1. RuIrGa2 [P4/mmm]: r2SCAN meta-GGA calculated Eg^SOC 0.00 eV
2. Ti₃SiN₂ [No. 194]: r2SCAN meta-GGA PDOS(EF) of titanium 3d orbitals per eV per atom of Ti 0.62, PDOS(EF) of silicon 3p orbitals per eV per atom of Si 0.19, PDOS(EF) of nitrogen 2p orbitals per eV per atom of N 0.087
3. Mg₁₄GaBi [No. 187]: r2SCAN meta-GGA unscreened Drude plasma energy 4.75 eV, minimum principal-axis bare plasma energy ħω_p,min 4.57 eV, lowest plasmon energy ħω_pl 11.40 eV, quasi-static Q_LSPR (−ε1/ε2) at 633 nm 1.7, solar-weighted absorptance of an optically thick sample 16 %, T_lum (film thickness 10 nm) 18 %
4. Sn2OF2 [P21/m]: r2SCAN+rVV10 ΔE(VB1–VB2) 1.38 eV
5. Rb₂LiAmCl₆ [No. 225]: r2SCAN+rVV10 energy separation to the next valence band of the same spin 0.17 eV
6. Mg2TaNi3Sb3 [Cc]: r2SCAN meta-GGA mean Bader atomic volume of magnesium 5.9 Å3, mean Bader atomic volume of tantalum 15.8 Å3, mean Bader atomic volume of nickel 16.9 Å3, mean Bader atomic volume of antimony 27.9 Å3
7. Ba₂NiIr [No. 160]: r2SCAN+rVV10 cell volume per atom 33.0 Å³ per atom
8. LaCoAl₄ [No. 63]: r2SCAN meta-GGA Im ε_inter at ħω = 0.5 eV 50, Im ε_inter at ħω = 0.75 eV 48, Im ε_inter at ħω = 1 eV 40, Im ε_inter at ħω = 1.25 eV 29, Im ε_inter at ħω = 1.5 eV 24, Im ε_inter at ħω = 2 eV 22